Formula  Space group  measured  Theory  ΔHf [eV/atom]
tetragonal TaNb₂  I4/mmm, no. 139  -  DFT-r2SCAN  0.00
Fe2P-type Pd₂Si  -  formation enthalpy = -240 kJ/mol (298 K)  r²SCAN+rVV10  -0.70